Computed values

formula  space group  method  result
Ge7Si25  P1, #1  r2SCAN  second-order elastic constant C44 60.4 GPa; second-order elastic constant C55 69.8 GPa; second-order elastic constant C66 60.4 GPa; second-order elastic constant C14 0.0 GPa; second-order elastic constant C15 0.1 GPa; second-order elastic constant C16 -13.4 GPa
SrLa3Ag4  P4/mmm, #123  r2SCAN  second-order elastic constant C11 75.4 GPa; second-order elastic constant C12 32.3 GPa; second-order elastic constant C13 37.6 GPa; second-order elastic constant C33 72.5 GPa; second-order elastic constant C44 21.4 GPa; second-order elastic constant C66 14.4 GPa
Zn2Fe(PO4)2  P-1, #2  r2SCAN+U  second-order elastic constant C11 188 GPa; second-order elastic constant C12 92.7 GPa; second-order elastic constant C13 90.5 GPa; second-order elastic constant C22 184 GPa; second-order elastic constant C23 92.6 GPa; second-order elastic constant C33 164 GPa
AsS5F  P1, #1  r2SCAN+rVV10  second-order elastic constant C11 94.4 GPa; second-order elastic constant C12 20.1 GPa; second-order elastic constant C13 5.1 GPa; second-order elastic constant C22 42.0 GPa; second-order elastic constant C23 10.1 GPa; second-order elastic constant C33 18.4 GPa
Ca6GaSb2  P-62m, #189  r2SCAN+rVV10  second-order elastic constant C11 60.7 GPa; second-order elastic constant C12 36.1 GPa; second-order elastic constant C13 20.5 GPa; second-order elastic constant C33 66.4 GPa; second-order elastic constant C44 31.8 GPa
HfNb3V8  P3m1  r2SCAN  second-order elastic constant C11 218 GPa; second-order elastic constant C12 175 GPa; second-order elastic constant C13 159 GPa; second-order elastic constant C33 236 GPa; second-order elastic constant C44 21.0 GPa; second-order elastic constant C14 -0.4 GPa
Ba2Mg3In2  C2/m, #12  r2SCAN  second-order elastic constant C44 20.8 GPa; second-order elastic constant C55 10.7 GPa; second-order elastic constant C66 21.1 GPa; second-order elastic constant C15 0.2 GPa; second-order elastic constant C25 -3.9 GPa; second-order elastic constant C35 2.0 GPa
Sc3Au4Al7  C2/m, #12  r2SCAN  second-order elastic constant C46 -3.1 GPa
Ca2AlMoO5  Cc, #9  r2SCAN+U  second-order elastic constant C11 221 GPa; second-order elastic constant C12 89.4 GPa; second-order elastic constant C13 83.8 GPa; second-order elastic constant C22 200 GPa; second-order elastic constant C23 126 GPa; second-order elastic constant C33 184 GPa
SrLa2Pd4Ge4  Immm  r2SCAN  second-order elastic constant C44 26.9 GPa; second-order elastic constant C55 34.1 GPa; second-order elastic constant C66 26.3 GPa
Hf4PtZn3  Pmm2, #25  r2SCAN  second-order elastic constant C44 79.3 GPa; second-order elastic constant C55 41.3 GPa; second-order elastic constant C66 115 GPa
Ni8RuS8  Fm-3m, #225  r2SCAN  second-order elastic constant C11 240 GPa; second-order elastic constant C12 86.7 GPa; second-order elastic constant C44 56.9 GPa
Cu2(SeO3)2·H2O  P21/c, #14  r2SCAN  second-order elastic constant C11 90.4 GPa; second-order elastic constant C12 44.1 GPa; second-order elastic constant C13 40.5 GPa; second-order elastic constant C22 74.3 GPa; second-order elastic constant C23 30.5 GPa; second-order elastic constant C33 61.2 GPa
CdH10C8O12  P-1, #2  r2SCAN+rVV10  second-order elastic constant C24 12.9 GPa; second-order elastic constant C25 -5.4 GPa; second-order elastic constant C26 -26.5 GPa; second-order elastic constant C34 12.9 GPa; second-order elastic constant C35 5.2 GPa; second-order elastic constant C36 -1.7 GPa
Ba3Rh3Sn  Cmcm  r2SCAN  second-order elastic constant C11 97.8 GPa; second-order elastic constant C12 38.1 GPa; second-order elastic constant C13 37.8 GPa; second-order elastic constant C22 61.0 GPa; second-order elastic constant C23 34.8 GPa; second-order elastic constant C33 76.2 GPa
Zr2NbC2  C2/m  r2SCAN  second-order elastic constant C44 82.2 GPa; second-order elastic constant C55 122 GPa; second-order elastic constant C66 110 GPa; second-order elastic constant C15 38.9 GPa; second-order elastic constant C25 15.5 GPa; second-order elastic constant C35 -15.7 GPa